First-principles data

[r²SCAN+D4] hafnium iridium telluride HfIrTe4 (Pmn21): formation energy = -0.64 eV/atom
[r²SCAN] Ir2BeAl (Fm-3m): volume = 12.2 Å³/atom
[r²SCAN] magnesium cadmium selenide MgCd2Se3 (Imm2): electronic permittivity by r2SCAN = 5.53
[r²SCAN] Hf2BiN (P63/mmc): density = 13.70 g/cm³, energy above competing phases = 212 meV/atom, cohesive energy = 5.82 eV/atom, states at Fermi level = 0.40 per eV per atom
[r²SCAN] hafnium copper germanide Hf3Cu4Ge2 (P-62m): formation energy = -0.48 eV/atom
[r²SCAN] intermetallic SrPd2Pt3 (P6/mmm), (11-21) slab: surface energy = 1.54 J/m2
[r²SCAN] thallium selenide Tl2Se3 (C2/c): density = 7.44 g/cm³, energy above competing phases = 37 meV/atom, cohesive energy = 2.61 eV/atom
[r²SCAN+rVV10] GeAs2Te4 (R3m): bulk modulus = 37 GPa
[derived from HSE06, and from the study of doping limits (r²SCAN+rVV10, against HSE06's band edges)] sodium silver titanium telluride NaAg3TiTe4 (P-43m): span between the two doping limits = 0.79 eV
[HSE] Zn3Al2S6 (C2): volume = 20.6 Å³/atom
[r²SCAN] intermetallic TbMgCo4 (F-43m): volume = 14.4 Å³/atom
[r²SCAN+rVV10] Hg16Zn8OSe24 (P1), no spin: formation energy = -0.41 eV/atom